KLi₂Bi (space group Pmmn) / PET-OMAD-S+D3(BJ) (machine-learned potential) / minimum optical phonon frequency ω_min at the Γ point (imaginary modes negative): 42.70 cm-1 / average lattice thermal conductivity at 300 K: 1.918 W/(m K) / mean phonon thermal conductivity κph at 300 K, excluding phonon-isotope scattering: 1.928 W/(m K)
SrCdBiF (space group P4/nmm) / DFT-PBEsol / minimum optical phonon frequency ω_min at the Γ point (imaginary modes negative): 38.06 cm-1
NbPt2 (space group Immm), +2% uniaxial strain along [010] / HISS / minimum optical phonon frequency ω_min at the Γ point (imaginary modes negative): 106.1 cm-1
Ba₃Lu₂O₇ (space group I4/mmm), at 3 GPa / PET-MAD-S 1.6 (machine-learned potential) / minimum optical phonon frequency ω_min at the Γ point (imaginary modes negative): 58.96 cm-1
BaCu2Al (space group R-3m), +2.25% uniaxial strain along [0001] / DFT (r2SCAN) / minimum optical phonon frequency ω_min at the Γ point (imaginary modes negative): 51.33 cm-1
stannite Cu2CdSnS4 (space group I-42m), +2.4% uniaxial strain along [001] / DFT-PBEsol / minimum optical phonon frequency ω_min at the Γ point (imaginary modes negative): 61.63 cm-1
Ga₂AsBi (space group I4̄2d) / PET-OMAD-S (machine-learned potential) / minimum optical phonon frequency ω_min at the Γ point (imaginary modes negative): 43.74 cm-1 / average lattice thermal conductivity at 300 K: 7.095 W/(m K) / phonon thermal conductivity κph in the plane normal to c at 300 K: 7.306 W/(m K) / κL along the c axis at 300 K: 6.672 W/(m K) / mean phonon thermal conductivity κph at 300 K, excluding phonon-isotope scattering: 7.117 W/(m K)
AgSeO₄ (space group P1̄), on the lattice of AgSO4 / DFT-PBEsol / minimum optical phonon frequency ω_min at the Γ point (imaginary modes negative): 63.97 cm-1
cubic perovskite BaMoO3 (space group Pm-3m), +3.6% biaxial strain in the (001) plane / PBEsol+U / minimum optical phonon frequency ω_min at the Γ point (imaginary modes negative): 116.0 cm-1
Fe2P-type Pd₂Ge / DFT-PBEsol / minimum optical phonon frequency ω_min at the Γ point (imaginary modes negative): 61.35 cm-1
CdAs₂ (space group I4₁22), +1.6% uniaxial strain along [001], other dimensions held / PET-OMAD-S (machine-learned potential) / minimum optical phonon frequency ω_min at the Γ point (imaginary modes negative): 47.90 cm-1
LaCuSnS₃ (space group P2₁/m), -2% biaxial strain in the (001) plane / DFT-PBEsol / minimum optical phonon frequency ω_min at the Γ point (imaginary modes negative): 41.06 cm-1 / mean clamped-ion dielectric constant: 9.771 / isotropically averaged refractive index n(λ → ∞): 3.126
K2YO6I (space group Fm-3m) / DFT-PBEsol / minimum optical phonon frequency ω_min at the Γ point (imaginary modes negative): 101.5 cm-1 / mean clamped-ion dielectric constant: 3.723 / isotropically averaged refractive index n(λ → ∞): 1.929 / ne − no: 0.000
MgPb₂SnSe₄ (space group C2/m), at 1 GPa / hybrid DFT (HSE06) / minimum optical phonon frequency ω_min at the Γ point (imaginary modes negative): 48.23 cm-1
Y3PdAg2 (space group P-3m1), on the lattice of Y3PdZn2 / DFT (r2SCAN) / minimum optical phonon frequency ω_min at the Γ point (imaginary modes negative): 46.45 cm-1
Sr₂PtAu (space group P4/mmm) / HISS / minimum optical phonon frequency ω_min at the Γ point (imaginary modes negative): 54.61 cm-1
GeSi₃ (space group R3m) / DFT-PBEsol / minimum optical phonon frequency ω_min at the Γ point (imaginary modes negative): 69.23 cm-1
Zn₅S₂SeTe₂ (space group C2/m) / DFT (r2SCAN) / minimum optical phonon frequency ω_min at the Γ point (imaginary modes negative): -62.10 cm-1
Ti₃HfZn₄ (space group P4/mmm) / DFT-PBEsol / minimum optical phonon frequency ω_min at the Γ point (imaginary modes negative): 83.75 cm-1
Ba₂AgO₃ (space group Immm) / MACE-MPA-0 (machine-learned potential) / minimum optical phonon frequency ω_min at the Γ point (imaginary modes negative): 76.85 cm-1
delta-WN, +1.8% shear strain between [1-100] and [11-20] / hybrid DFT (HSE06) / minimum optical phonon frequency ω_min at the Γ point (imaginary modes negative): 482.2 cm-1
Sr₂AlAsO₆ (space group Fm3̄m) / PET-MAD-S 1.6 (machine-learned potential) / minimum optical phonon frequency ω_min at the Γ point (imaginary modes negative): 154.6 cm-1
MoP₂ (space group Cmc2₁), -1.5% uniaxial strain along [100], other dimensions held / PET-OMat-S (machine-learned potential) / minimum optical phonon frequency ω_min at the Γ point (imaginary modes negative): 181.8 cm-1
In2Ga3As2Sb3 (space group Imm2) / DFT (r2SCAN) / minimum optical phonon frequency ω_min at the Γ point (imaginary modes negative): 38.65 cm-1